Simulation summary

formula  symmetry  system  method  remark  result  experiment
orthorhombic Pt8VNb  Cmmm, orthorhombic  -  r2SCAN+D3(BJ)  -  ΔHf -0.37 eV/atom  -
tetragonal Sn2Ru2LaCa  P4mm, tetragonal  +1.5% isotropic strain within the (001) plane  HSE12s  -  atomic volume 24.8 A^3/atom  -
tetragonal GaCuSiSe4  I-4, tetragonal  -  r2SCAN  without LO-TO splitting  maximum zone-center phonon frequency (no LO-TO splitting) 413 cm-1  -
MgSi2O5  Cmcm  -  r2SCAN  -  density 3.513 g/cm³; mean distance to the closest neighbouring atom 1.731 angstrom; c lattice constant 9.616 angstrom; mean Si-site bond distance (CN = 6) 1.877 angstrom  -
orthorhombic NiZrHfSi3  Amm2, orthorhombic  in the unit cell of HfTiNiSi3  LDA  -  calculated band-gap energy 0.00 eV  -
trigonal Ag2LaSrAs2  P-3m1, trigonal  -  optPBE-vdW  -  ΔHf -0.81 eV/atom  -
monoclinic ordered Ta0.5Nb0.5OI3  Cm, monoclinic  -  HSE06+D3(BJ)  -  calculated band-gap energy 1.50 eV  -
SrGeSeO6  P312  -  LDA  doubtful  harmonic mean of the directional hole effective masses 4.837 m_0  -
monoclinic MgCaSrS3  C2/c, monoclinic  -  HSE06  -  atomic volume 22.8 A^3/atom  -
L12 Pd3Sn  Pm-3m  +1.5% biaxial strain in the (111) plane  PBEsol  -  strain-induced change in total energy 6.285 meV/atom; average in-plane stress (tensile positive) 4.134 GPa  -
monoclinic LaCaN4  C2, monoclinic  -  PET-OMAD-S (machine-learned potential)  -  lowest Γ-point phonon frequency excluding acoustic modes (imaginary reported as negative) 116.7 cm-1  -
Ti3Pd5  P4/mmm  -  BEEF-vdW  -  density of states within about 0.2 eV of the Fermi energy 0.803 states/eV per atom  -
rhombohedral TaBTe  R-3m, rhombohedral  -  HSE06+D3(BJ)  -  ΔHf -0.66 eV/atom  -
In4AlAs5  I-4  -  MACE-MPA-0 (machine-learned potential)  -  compression modulus 57 GPa  -
tetragonal Al4V2Sc  I4/mmm, tetragonal  -  r2SCAN  -  resistivity ρ at 300 K 20.9 micro-ohm cm  -
tetragonal ZnMg5O6  P4/mmm, tetragonal  +2% isotropic strain within the (001) plane  r2SCAN  -  strain-induced change in total energy 6.967 meV/atom; average in-plane stress (tensile positive) 5.946 GPa  -
trigonal SrBa2O3  P-3m1, trigonal  -  LDA  -  harmonic mean of the directional hole effective masses 1.384 m_0; shear modulus (VRH average) 46.02 GPa; Hill-averaged Young's modulus 118.1 GPa; C11 146.7 GPa; C12 58.14 GPa  -
tetragonal HfSiO4  I-4m2, tetragonal  -  HSE06  -  calculated band-gap energy 5.56 eV  HfSiO4 (amorphous): band gap = 6.0 eV
cubic MgBa2SeO6  Fm-3m, cubic  -  r2SCAN  -  average electron effective mass 0.33 m_0  -
rhombohedral Al3B2P3As2  R3m, rhombohedral  -1.5% isotropic strain within the (0001) plane  HSEsol  -  lowest Γ-point phonon frequency excluding acoustic modes (imaginary reported as negative) 64.98 cm-1  -
monoclinic TaZr2CN  C2, monoclinic  -  HSE06  -  ΔHf -1.09 eV/atom  -
trigonal La2SrSe3  P-3m1, trigonal  -  HSE06  -  C33 92.33 GPa; C44 48.97 GPa; Poisson's ratio νH in the Hill approximation 0.270; longitudinal wave speed cL in a polycrystal 4.269 km s⁻¹; S-wave velocity of the polycrystalline material 2.397 km s⁻¹; Debye temperature ΘD from the average sound velocity 258.6 K  -
tetragonal ordered GaP0.8Sb0.2  I-4m2, tetragonal  in the unit cell of In5P4Sb  N12  -  calculated band-gap energy 0.00 eV  -
ReFe4  I4/mmm  -  rVV10  doubtful: it includes the strain energy of another functional's geometry  ΔHf 0.02 eV/atom  -